Computed values

Task: estimate the LDA result for a neutral boron vacancy in BN [Fmm2] (periodic cell with 24 atoms) (remark: doubtful: the moment doesn't fit the electron count, so bands are partly filled on this k-mesh).
Answer: net spin moment of the cell 2.5 μB and largest spin moment on one atom 0.310 μB

Q: What does GGA-PBEsol give for InAlP2 [Cm]?
A: The volume is 22.7 Å³ per atom.

Q: What does GGA-PBEsol give for the (001) surface plane of ordered NiGe0.5Si0.5 [P2_1/m] (d_slab = 11.3 Å)?
A: The density of states within about 0.2 eV of the Fermi level is 0.425 states/eV per atom.

Task: estimate the GGA-PBEsol result for the (100) surface of Ni2Cu5 [C2/m] (8.2 Å film).
Answer: surface energy 2.06 J/m²

Q: What does GGA-PBE give for InVO3 [R-3]?
A: The mean electron mass is 3.08 electron masses.

Q: What does SevenNet-0 (machine-learned potential) give for the (100) surface plane of D022 Ni3V (d_slab = 5.2 Å)?
A: The surface energy is 2.28 J/m².

Q: What does optB88-vdW give for the (010) surface plane of SnPb4S3Te2 [I4mm] (d_slab = 9.3 Å) (remark: doubtful: it includes the strain energy of another functional's geometry)?
A: The surface energy is 0.35 J/m².

Task: estimate the GGA-PBEsol result for the (100) surface plane of MnNbBaAs2 [I-4m2] (d_slab = 8.0 Å).
Answer: largest spin moment on one atom 3.050 μB

Q: What does LDA give for a 2D sheet of YCl3 [C2/m] (1L)?
A: The calculated band gap is 4.76 eV.

Task: estimate the GGA-PBE result for Ti2N2O [Cmc21].
Answer: volume 16.7 Å³ per atom

Q: What does r2SCAN+rVV10 give for a neutral Al-on-Zr antisite in D022 ZrAl3 [I4/mmm] (36-atom cell)?
A: The density of states within about 0.4 eV of the Fermi level is 0.316 states/eV per atom.

Task: estimate the GGA-PBEsol result for a neutral titanium vacancy in tetragonal TiSrO3 [I4/mcm] (40-atom supercell, elemental reference states).
Answer: defect formation energy 15.19 eV

Q: What does GGA-PBEsol give for C substituting for N (next to 1 Al and 3 In) in InAlN2 [R3m] (1 in 14) (remark: doubtful: the moment doesn't fit the electron count, so bands are partly filled on this k-mesh)?
A: The net spin moment of the cell is 0.798 μB and the largest spin moment on one atom is 0.171 μB.

Q: What does GGA-PBE give for InCuSe2 [Pmn2_1]?
A: The energy of formation is -0.39 eV per atom.
Measurements on InCuSe2 (I-42d) find a formation enthalpy of -200 kJ/mol.

Q: What does r2SCAN+D3(BJ) give for an antimony substitutional on sulfur (site 3 of 4) in Sn3ZrS8 [C2/m] (6.25% Sb doping)?
A: The mean distance from the doped site to its 3 nearest neighbours is 2.751 Å and the change in volume per atom is 6.077 %.

Task: estimate the HSE result for the (010) surface plane of FeAsS [P2_1/c] (d_slab = 11.2 Å) (remark: doubtful: the step to a band edge, which was taken from another method's bands, may not hold here).
Answer: ionization potential 5.15 eV